Computed values

SiClI* → SiCl* + I* on the Si-terminated NiSi2(111) surface by optB88-vdW//rev-vdW-DF2 (remark: the same calculation in rev-vdW-DF2 missed its lab check; no saddle, as the path falls straight to the products; the top lies below the separated reactants or products) → barrier along the proposed path, relative to the adsorbed reactant -0.04 eV
SiCl4 on the bare (110) surface of rutile TiO2, molecular adsorption, coverage 0.87 nm⁻² by r²SCAN+rVV10 (remark: at best metastable, as a reacted form is lower in r2SCAN+rVV10) → shortest interfacial Cl-Ti bond, adsorbate Cl to substrate Ti 2.95 angstrom, largest change in d(Si–Cl) from the free to the adsorbed molecule -0.022 angstrom
gas-phase reaction WI5 → WI4 + I by PBE0-D3(BJ) → enthalpy of bond dissociation at 298 K 119.6 kJ/mol, ΔrS(298 K, 1 bar) 121 J/(mol K)
amorphous Ta2O5 with 4.7 OH per nm², reaction Hf(NMe2)4 → HfC8H24N4(H2)* (in which the surface's O-H bond parts, with what it took from the surface in brackets; Hf(NMe2)4 = tetrakis(dimethylamido)hafnium) at a full inhibitor layer of bis(dimethylamino)dimethylsilane (bound by SiMe2(NMe2)2 + H* → SiC4H12N* + C2H7N; 3.1 per nm²), less one molecule per cell,, 1.27 nm² cell by ωB97M-V//r²SCAN+rVV10 (remark: not checked against measurements; a lower path may exist; from a constrained structure, not a true saddle; one patch of a glass that a learned potential made; the slab has a lower form) → transition-state energy relative to the separated reactants -0.31 eV, activation energy from the adsorbed state 0.72 eV
α-cristobalite SiO2(101) with 4.9 Q³ silanols/nm², C atom (in C10H26HfN3; bonded to 2 H, N and C; one of 5 alike) of the adsorbed product of the step O-Hf(NEt2)3* → O-Hf(NHEt)(NEt2)2* + CH2=CH2 (earlier: Hf(NEt2)4 binds at O-H and loses NEt2 as HNEt2), coverage 0.61 × 10¹⁴ cm⁻² by r²SCAN+rVV10 (remark: the product may have lower forms) → C–H bond length 1.10 angstrom, C–N bond length 1.45 angstrom, carbon–carbon bond length 1.52 angstrom, vertical distance above the highest heavy atom of the adsorbate-free surface 2.5 angstrom
reaction Nb(Cp)* + H* → Nb* + CpH* on Si-terminated NbSi2(10-12) by harmonic transition-state theory on RPBE//rev-vdW-DF2 (remark: the surface itself rearranges; the saddle has no imaginary mode on a rigid slab; the saddle is only one stage's, and another may be higher; the barrier may be too low, as DFT didn't follow the whole path; DFT didn't follow the whole path) → log10 of the reverse rate coefficient in s⁻¹ per surface site at 300 °C, for unit coverages of the reacting species -1.4
gas-phase reaction Ga(mmp) → Ga + mmp, mmp: 1-methoxy-2-methyl-2-propoxo by a collision-limit estimate on PBE0-D3(BJ) (remark: not checked against measurements) → upper-bound log10 k(p→∞) at 200 °C, with k in s⁻¹ -27.8, upper-bound log10 k(p→∞) at 300 °C, with k in s⁻¹ -20.0, upper-bound log10 k(p→∞) at 400 °C, with k in s⁻¹ -14.5
wurtzite Al0.67Sc0.33N(0001) film sandwiched between Ti-terminated TiN(111) electrodes under short-circuit conditions, 12 cation planes in the film, cation-ordered with zigzag chains of the minority species, lattice mismatch taken up by straining the rock-salt TiN, sharp-interface monodomain model by RPBE on r²SCAN+rVV10 geometries (remark: not checked against measurements; the electrode is strained by up to 5.6%) → normal component of the electric field within the film (negative if directed against the polarisation) 3.6 MV/cm
interstitial O in amorphous In-Ga-Zn-O with an In:Ga:Zn atomic ratio of 2:1:3, at a site where it rests at charge 0 as a peroxide ion, with O bonded to In at 2.16 Å, In at 2.25 Å, In at 2.29 Å, and O bonded to Zn at 2.07 Å, Zn at 2.10 Å, Fermi level at the conduction band minimum, against ½O2 by HISS (remark: a learned potential made the glass; not checked against measurements, and a related check on crystals missed; a single hole may be bound too weakly; one site in one model; a lower form of another sort isn't counted) → E_f (q = -1) 0.20 eV
InGaZnO4 in a low-density amorphous state at 5.53 g/cm³, Ga atom (neighbours O at 1.79, 1.85, 1.86 and 1.88 Å; nearest metal Ga at 2.99 Å; 2.33 Å from the defect) at interstitial H (charge +1; as a hydroxyl; nearest metals Ga at 2.3 Å, Zn at 2.6 Å, Zn at 2.7 Å, Ga at 2.9 Å and In at 3.1 Å) by HSE06 on r²SCAN geometries (remark: such values missed their lab check; a learned potential made the glass) → ⁷¹Ga C_Q -19.2 MHz, quadrupolar asymmetry parameter ηQ 0.43
rhombohedral BaO3Ti, substitutional carbon on the oxygen site (C_{O}), chemical potentials referenced to the elemental phases by rev-vdW-DF2 with HSE06 band edges (remark: an unsure finite-size correction; not checked against measurements) → defect formation enthalpy with the Fermi energy at midgap 5.11 eV, energetically most favorable charge state, Fermi level halfway between VBM and CBM 6 e
Al replacing In near the interface of an amorphous HfO2 layer on amorphous In3GaZn2O8, depth in a-In3GaZn2O8 = 1.5 Å, relative to interface 1 by r2SCAN (remark: one site in one model; one charge is only metastable; the glass itself may hold the carrier; includes a wider rearrangement of the stack; the same calculation in HSE06 missed its lab check) → trap energy ET − EV for the +2/0 transition, with respect to the a-In3GaZn2O8 valence band -0.04 eV
two-atom system of uncharged Cl and Pb in free space, lowest state identified, atoms colliding head-on, vs. initial relative kinetic energy by scalar-relativistic CCSD(T) (remark: not checked against measurements) → r_min at 300 eV 0.867 angstrom, r_min at 1000 eV 0.625 angstrom, r_min at 3000 eV 0.4356 angstrom
gas-phase ion-pair formation e⁻ + ZnCl(Me-amd) → ZnCl⁻ + Me-amd⁺ (rearranged) + e⁻, Me-amd: N,N'-dimethylacetamidinato by PBE0-D3(BJ)//ωB97X-D3(BJ) (remark: not checked against measurements) → 0 K thermochemical limit for the reaction 9.70 eV
Re(0001) with 1.0 F/nm² on the terrace, etch step *Re + *F → ReF(g) (the Re is an adatom, and takes F from the terrace), 1.05 nm^2 surface supercell by RPBE//r²SCAN+rVV10 (remark: not checked against measurements; a higher saddle may lie on the way) → activation energy 0.20 eV, activation energy of the reverse reaction, measured from the adsorbed products 1.54 eV
a-SiC:H with 42 at.% H (modeled as Si40C44H60), one H2O molecule, most favorable site in one cell, center to nearest glass atom 2.45 Å before insertion, shortest contact after insertion 1.74 Å for H–H by rev-vdW-DF2 on r²SCAN+rVV10 geometries (remark: not checked against measurements; the glass is a bond-switching model) → incorporation energy relative to the isolated gas species (negative if bound) -0.34 eV
amorphous In-Ga-Zn oxide (In:Ga:Zn = 2:1:2), In atom (bonded to 6 O; 3.86 Å from the defect) at an O vacancy holding one H (charge +1; as H on metal; the missing O was bonded to 3 In; nearest metals In at 2.1 Å, In at 2.1 Å, In at 2.6 Å, In at 3.3 Å and Zn at 3.5 Å) by r2SCAN (remark: not checked against measurements; a learned potential made the glass; without the cell's charged background, about 0.2 eV higher per unit of positive charge; with the core hole its sign may differ) → initial-state In 1s core-level shift (CLS) from the mean In binding energy in the defect-free film -0.01 eV, initial-state indium 1s core-electron binding energy minus that of the same atom without the defect 0.17 eV
initially bare MgO(100), after adsorbing 5.7 HCl per nm², reaction HCl(g) → HCl(surface, split or whole), 1.41 nm² cell by RPBE//r²SCAN+rVV10 (remark: not checked against measurements; a rebuilt layer, which a real surface needn't reach) → average reaction energy from zero to this coverage -0.74 eV, interval-averaged reaction energy (coverage from 2.8/nm² to the current coverage) -0.61 eV
Mo (space group Im-3m), Cl migration by the interstitial mechanism by r2SCAN (remark: not checked against measurements) → activation barrier for 3D migration neglecting zero-point vibrational energy 0.14 eV, Em (3D diffusion, with ZPE) 0.12 eV
bare Ru(0001), reaction RuO4 → RuO3* + O* at a full inhibitor layer of trichloro(propyl)silane (bound by Si(nPr)Cl3 → SiC3H7Cl* + 2 Cl*; 1.3 per nm²), less one molecule per cell,, 1.57 nm² cell by r²SCAN+rVV10 (remark: not checked against measurements; from a constrained structure, not a true saddle) → transition-state energy relative to the separated reactants -5.42 eV, ETS(inhibited) − ETS(uninhibited), each at its best site -0.16 eV
two-atom system of uncharged K and Sn in free space, lowest electronic state found, relative to the separated-atom limit by scalar-relativistic ωB97M-V (remark: not checked against measurements) → V(r = 1.2 Å) 75.59 eV, V(r = 1.3 Å) 52.47 eV, V(r = 1.4 Å) 36.41 eV, V(r = 1.5 Å) 25.32 eV, V(r = 1.6 Å) 17.69 eV, V(r = 1.8 Å) 8.771 eV
two-atom system of uncharged C and In in free space, lowest state found, V(r)/(Z_1Z_2e²/4πε_0r) by scalar-relativistic r²SCAN (remark: not checked against measurements) → screening function χ at an internuclear separation of 0.45 Å 0.0897, screening function χ at an internuclear separation of 0.5 Å 0.0745, screening function χ at an internuclear separation of 0.6 Å 0.0503, screening function χ at an internuclear separation of 0.7 Å 0.0338, screening function χ at an internuclear separation of 0.8 Å 0.0231, screening function χ at an internuclear separation of 0.9 Å 0.0161
gas-phase ion-pair formation e⁻ + Mo(NtBu)Me → Mo(NtBu)⁺ + CH3⁻ + e⁻ by ωB97M-V//ωB97X-D3(BJ) (remark: not checked against measurements) → 0 K thermochemical limit for the reaction 8.79 eV
amorphous mixed oxide of indium, gallium and zinc in the atomic proportions 1:1:2, Ga atom (bonded to 4 O at 1.85 to 1.92 Å), pristine, quenched model 3 by LAK on r²SCAN geometries (remark: such values missed their lab check; a learned potential made the glass) → ⁷¹Ga C_Q 17.5 MHz
two-atom system of uncharged Ni and Zn in free space, for the lowest-energy unrestricted determinant found by scalar-relativistic r²SCAN → expectation value of S² at a separation of 2 Å 2.03, expectation value of S² at a separation of 2.2 Å 2.03
reaction Co(acac)2* → Co(acac)* + acac* on Al/Co-terminated CoAl(110) precovered with 5.0 CH3 per nm², 1.6 nm² cell, acac: acetylacetonate by harmonic transition-state theory on optB88-vdW//rev-vdW-DF2 (remark: the same calculation in rev-vdW-DF2 missed its lab check on clean surfaces' barriers; the layer rearranges into a higher form than its reference, and a lower one may exist; getting through the layer probably has a higher barrier; only an estimate, as no saddle converged; may be too fast, as any rise to the separated fragments isn't counted) → log10 of the forward rate constant in s⁻¹ at 200 °C 9.8, log10 of the forward rate constant in s⁻¹ at 300 °C 10.2, log10 of the forward rate constant in s⁻¹ at 400 °C 10.5, log10(sr) at 300 °C, with sr the reactive sticking coefficient without blocking by the layer 0.0
surface reaction CH3C(C)(CH2)NH2(ads) → CH3C(CH2)NH2(ads) + C(ads) on Mo/N-terminated β-Mo2N(001) by harmonic transition-state theory on optB88-vdW//rev-vdW-DF2 (remark: the same calculation in rev-vdW-DF2 missed its lab check on barriers) → log10 of the forward rate constant in s⁻¹ at 200 °C 5.9, log10 of the forward rate constant in s⁻¹ at 300 °C 7.2, log10 of the forward rate constant in s⁻¹ at 400 °C 8.2, log10 of the reverse rate coefficient in s⁻¹ per surface site at 300 °C, for unit coverages of the reacting species 2.2
bare Cu2O(111), ordered monolayer of the phosphonic acid C11H23O3P (R-PO(OH)2 → RPO3H* + H*, R = undec-10-enyl, H* on a surface anion), 4.84 molecules per nm², 3 per cell by BEEF-vdW on rev-vdW-DF2 geometries (remark: this kind of calculation missed its lab check; such changes were mostly too negative; a non-stoichiometric surface may be more stable; not every molecule is bonded to the surface; protons moved, so the layer isn't quite the equation's product; includes a rearrangement of the surface) → work function shift relative to the uncoated surface, from the vacuum potential step in the absence of band bending -0.66 eV
CoSi (space group #198), silicon self-interstitial (Si_{i}), one host Co atom pushed out of its lattice position by PBEsol + defect scattering theory (remark: not checked against measurements; only the initial slope, as a whole at.% may add far less; may not be converged with the cell's size; less reliable, as a host atom has left its site) → residual resistivity increase per at.% of defects, dilute limit 1520 μΩ cm per at.%
Al0.75Sc0.25N (wurtzite), Zn content 2.08% and Hf content 2.08% of cation sites, fully relaxed Al34Sc12HfZnN48 supercell, one special quasi-random structure by r²SCAN+rVV10 → static k value perpendicular to the c-axis at fixed strain 9.24, static relative permittivity εr along c at constant strain 12.24
Si-C cleavage by HF2⁻(aq) in Si(OH)3-CH2SiH3 (cluster model for SiC or SiCO), 3 additional explicit water molecules, 1 M etchant, associative mechanism by r²SCAN-D4/SMD//B3LYP-D4 (remark: this method missed its lab check) → ΔG‡(25 °C, largest rise from reactants or any earlier minimum) 128.6 kJ/mol, base-10 logarithm of the per-bond Eyring rate in s⁻¹ at 25 °C and an etchant concentration of 1 mol L⁻¹ -9.7
β-Ga2O3 (space group C2/m), vacancy of O, on the O site with 3 Ga neighbours at a mean 1.91 Å, net spin 0 μB at charge +2 and 1 μB at charge +1, in a metastable form at charge +2 by HSE06 (remark: one charge is never the lowest (negative U); one vibration describes it poorly; from an extrapolated curve; such values missed their lab check) → S (q = +1, from the q = +2 geometry) 92